DFT results

Compound & Space group & Functional & Result \\
\hline
Co4PtGa5 & P4/mmm & r2SCAN meta-GGA & net magnetic moment μ 0.00 μB/atom \\
Mg3Rb4H10 & I4/mmm & HSE06 hybrid DFT & computed band gap 3.81 eV \\
Sc3Co6Si2 & Im-3m & r2SCAN meta-GGA & site-projected magnetic moment of Sc -0.17 Bohr magnetons; site-projected magnetic moment of Co 1.31 Bohr magnetons \\
SrRbBO3 & P6_3/mmc & r2SCAN meta-GGA & hole eff. mass (ab plane) 1.7 m_0; hole effective mass along [001] 12 m_0 \\
Fe4Zr4Si7 & I4/mmm & r2SCAN meta-GGA & ⟨ε_2^inter⟩ (800–2500 nm) 36 \\
WMoSe3S & P3m1 & r2SCAN+rVV10 & dE_g/dP -15.6 meV/GPa; computed dE_g/d ln V 0.62 eV; computed dE_g^dir/d ln V -1.47 eV; bulk modulus of elasticity 39.5 GPa \\
FeRuP & Pnma & r2SCAN meta-GGA & worst-axis ρ_0λ 34.9 ×10⁻¹⁶ Ω m² \\
Ac2FeRhO6 & P21/c & r2SCAN+U & number of 3d electrons per iron atom in filled states 5.7; centroid of the occupied Fe 3d PDOS (E_VBM = 0) -6.50 eV; number of 4d electrons per rhodium atom in filled states 7.2; centroid of the occupied Rh 4d PDOS (E_VBM = 0) -2.38 eV; number of 6d electrons per actinium atom in filled states 1.1; centroid of the occupied Ac 6d PDOS (E_VBM = 0) -3.93 eV \\